{"formula": "TiZrO4", "sg": "I41/a, no. 88", "xc": "MACE-MPA-0+D3(BJ) (machine-learned potential)", "ΔE (vs. R-3m phase) [meV/atom]": -150.3}